Computed values

* ScLiSn [F-43m], Zn<sub>Li</sub>, 1 out of 8: DFT-PBE unit-cell edge length a 6.331 Å, mean distance between the dopant and its 8 nearest neighbours 2.775 Å, relative change in mean atomic volume 0.138 %
* ZrTiN<sub>2</sub>Cl<sub>2</sub> [P2/m], nanosheet, 2L: PBE+D3(BJ) cleavage energy 0.3 J/m^2
* AgBaF3 [Pm-3m]: PW91 volume per atom 19 Å^3/atom
* NbBSi2 [R3m], (11-20) surface, 7.8 Å film: DFT-PBEsol surface energy σ 1.8 J/m^2
* B2 CoTi(1 1 0) surface [Pm-3m], slab thickness = 16.9 Å: DFT-PBE (remark: doubtful) surface energy σ 1.8 J/m^2
* H12CrN4Cl2I [C2/m], neutral I-on-Cl antisite, 40-atom cell, from the pure elements: DFT (LDA) (remark: doubtful: it includes the strain energy of another functional's geometry) defect formation enthalpy ΔH<sub>f</sub> 1.0 eV
* hexagonal close-packed lutetium(0001) surface, slab thickness = 16.4 Å: DFT (r2SCAN) (remark: doubtful: it includes the strain energy of another functional's geometry) surface energy σ 1.3 J/m^2
* lanthanum copper oxysulfide [P4/nmm]: DFT-PBE unit-cell edge length a 3.998 Å, unit cell dimension c 8.548 Å, crystallographic density D<sub>x</sub> 6.090 g/cc, average nearest-neighbor distance ⟨d<sub>NN</sub>⟩ 2.395 Å, min. internuclear distance 2.368 Å [experiment: a = 3.999, c = 8.53 Å (X-ray diffraction), density 6.14 g/cm³ (measured density)]
* HfSSe, Va<sub>Se</sub> (q = 0) in a sheet, pure-element reservoirs, 36-atom supercell: DFT (LDA) defect formation enthalpy ΔH<sub>f</sub> 2.8 eV
* SnSi<sub>3</sub>C<sub>2</sub>Ge<sub>2</sub> [P3m1], Ge<sub>Sn</sub> (q = 0), periodic cell with 32 atoms: GFN1-xTB (tight binding) density of states within about 0.4 eV of the Fermi energy 0.150 states/eV per atom
* silver [C2/m], Pt<sub>Ag</sub>, x_Pt = 12.5%: DFT-PBE density of states within about 0.4 eV of the Fermi energy 0.262 states/eV per atom
* GaScAlBN<sub>4</sub> [Aem2]: DFT-PBE (remark: doubtful: the cell and its end members may not have kept one structure) enthalpy of mixing ΔH<sub>mix</sub> from the Aem2 end members GaAl<sub>2</sub>BN<sub>4</sub> and GaSc<sub>2</sub>BN<sub>4</sub> 52.18 meV per atom
* SnSb<sub>2</sub>Se<sub>2</sub>Te<sub>2</sub> [R3m], nanosheet, 2L: SCAN (remark: doubtful) work function 4.2 eV
* 2H-aluminum phosphide(11-20) surface, slab thickness = 13.5 Å: DFT (r2SCAN) ionization energy 6.0 eV
* Ge<sub>2</sub>N<sub>2</sub>O(0 1 0) surface [Cmc2<sub>1</sub>], slab thickness = 11.7 Å: SevenNet-0 (machine-learned potential) surface energy σ 1.5 J/m^2
* In<sub>2</sub>SbAs [P-4m2], (001) biaxial strain, ε<sub>∥</sub> = +2%: DFT-PBE unit-cell edge length a 4.630 Å, unit cell dimension c 6.265 Å